Computed values

Within DFT-HSE06, Mg2Si (space group Fm-3m) is found to have a calculated band gap of 0.57 eV. Experimentally, it has a band gap of 0.77 eV (cubic).
perovskite strontium ferrate(IV) (+3% (110) biaxial strain, out-of-plane dimension fixed) was studied in DFT-HSE06, where its density of states within about 0.2 eV of the Fermi level equals 0.086 states/eV per atom, its spin polarisation near the Fermi level equals 99.98 %, its largest spin moment on one atom equals 3.716 μB, its energy relative to the unstrained cell equals 23.62 meV/atom and its mean in-plane stress, positive in tension equals 10.39 GPa. In experiments on unstrained SrFeO3 (perovskite, Pm-3m), the ordered moment is 2.7 μB (for Fe, 77 K, helical spin structure).
Within DFT-r2SCAN, TaNiGa (space group P6̄m2) is found to have a density of states within about 0.2 eV of the Fermi level of 0.727 states/eV per atom and a mean Fermi velocity of 2.943 10⁵ m/s.
Within HISS, FeCoNi₂ (space group P4/mmm) (+2% (001) biaxial strain, out-of-plane dimension fixed) (remark: doubtful: it relaxed to a cell whose proportions differ from the given one's by over 8%) is found to have a net moment of 1.66 μB/atom.
Within DFT-HSE06, LuZnAsO (space group R3̄m) is found to have a density of 8.115 g/cm³, a mean distance to the nearest neighbour of 2.300 Å, a lattice constant a of 3.917 Å, a lattice constant c of 30.61 Å and a mean distance from the Lu site to its 4 nearest neighbours of 2.283 Å.
VMn₂Ga (space group I4/mmm) was studied in r2SCAN+rVV10 (remark: doubtful), where its calculated band gap equals 0.00 eV.
D022 VPt₃ (space group I4/mmm) (+3% (100) biaxial strain, out-of-plane dimension fixed) was studied in MEAM (force field), where its energy relative to the unstrained cell equals 45.65 meV/atom and its mean in-plane stress, positive in tension equals 15.41 GPa.
Within vdW-DF3-opt2, TiRu₂RhAl₂ (space group Cmmm) is found to have an energy of formation of -0.85 eV/atom.